Calculated properties

Sr2HfTiO6 (Pmm2), +2% uniaxial strain along [010], other dimensions held; GGA-PBEsol; average nearest-neighbor distance ⟨dNN⟩: 2.096 Å; shortest bond length from O to its first coordination sphere: 1.838 Å; largest O–ligand distance in the first coordination shell: 2.103 Å
Ba2CdSnH8 (P4mm, tetragonal), -3% biaxial strain in (001), no Poisson relaxation; PBE+D3(BJ); average nearest-neighbor distance ⟨dNN⟩: 2.177 Å; shortest bond length from Ba to its first coordination sphere: 2.522 Å; largest Ba–ligand distance in the first coordination shell: 2.963 Å
Be3Cu (C2/m), -3% biaxial strain in the (010) plane, other dimensions held; LDA; average nearest-neighbor distance ⟨dNN⟩: 2.147 Å; shortest bond length from Cu to its first coordination sphere: 2.195 Å; largest Cu–ligand distance in the first coordination shell: 2.658 Å
MgSnO2 (P4mm, tetragonal), constrained to the CdSnO2 lattice; rVV10; average nearest-neighbor distance ⟨dNN⟩: 2.111 Å; average nearest-neighbor distance at the 4-coordinate Mg site: 2.054 Å